DFT results

Pd7Au in C2/m
functional: PBEsol
volume: 14.9 Å³ per atom

SnPb4SeTe4 in #12, uniaxial strain ε = +1% along [001]
functional: r²SCAN
volume: 33.3 Å³ per atom

TaNbAl4 in #216
functional: r²SCAN
volume: 15.6 Å³ per atom

IrRhHgGa in #216
functional: PBEsol
volume: 15.2 Å³ per atom

HgGa4P4Se in #160
functional: r²SCAN
formation energy: -0.45 eV per atom

CaHe2HfF6 in #225
functional: PET-MAD-S 1.6 (machine-learned potential)
lowest optical phonon at the zone centre (negative if imaginary): 16.34 cm⁻¹

TlCuAgInCl6 in R3
functional: r²SCAN
static dielectric constant: 9.0

Rb2ZnCdOSe2 in #8
functional: r²SCAN
volume: 25.7 Å³ per atom

AgPtAs in #216
functional: HSE03+SOC
density of states within about 0.2 eV of the Fermi level: 0.419 states/eV per atom
mean Fermi velocity: 8.083 10⁵ m/s

Cs2Ge2O3 in #166
functional: r²SCAN
density: 4.585 g/cm³
mean distance to the nearest neighbour: 2.249 Å
lattice constant a: 5.900 Å
lattice constant c: 16.55 Å
mean distance from the Ge site to its 3 nearest neighbours: 1.910 Å

HfZrCu in #107
functional: PET-MAD-S 1.6 (machine-learned potential)
bulk modulus: 104 GPa

BaSrAu4Ag2Zn4 in #12
functional: PET-OMat-S (machine-learned potential)
transverse speed of sound in a polycrystal: 1.445 km/s
elastic Debye temperature: 172.4 K

AuZn in #129
functional: HSE06
theoretical band gap: 0.00 eV
lab value: AuZn (CsCl type, Pm-3m): band gap = 0 eV (a metal, no gap)

SnTe in #36
functional: HSEsol
theoretical band gap: 0.52 eV
lab value: SnTe (NaCl type, Fm-3m): band gap = 0.3 eV

NaPbTlBr6 in P312
functional: HSE06
formation energy: -0.99 eV per atom

BaAgSi6 in #123
functional: r²SCAN
formation energy: 0.15 eV per atom